First-principles data

r²SCAN run on substitutional Cu on the Co sublattice at the Σ9 (221)[1-10] symmetric tilt boundary of CaF2-type CoSi2, substituting on the most open Co site, one solute atom per 1.27 nm² (remark: not checked against measurements) finished: segregation energy relative to a substitutional site in bulk CoSi2 (negative = favorable segregation) = -0.01 eV
PBEsol run on substitution of Si by Ag at the coincidence interface formed by the Si-terminated (111) surface of CoSi2 and the Ta-terminated (0001) surface of WC-type TaN, one solute atom per 0.86 nm², matched at 7:12 surface cells, rotated by 10.9°, TaN strained by -2.2% and -2.2% (remark: not checked against measurements; an idealized interface, with no sites tried inside the TaN) finished: ΔE_seg for the lowest-energy segregation site, bulk CoSi2 substitutional reference (negative = attractive) = -0.84 eV
r2SCAN+rVV10 run on Mg on the Si sublattice at the coincidence interface of Si-terminated CoSi2(111) against a graphene bilayer, one solute atom per 1.10 nm², matched at 3:7 surface cells, rotated by 10.9°, graphene strained by 0.1% and 0.1% (remark: not checked against measurements; an idealized interface, with no sites tried inside the graphene) finished: ΔE_seg for the lowest-energy segregation site, bulk CoSi2 substitutional reference (negative = attractive) = -1.33 eV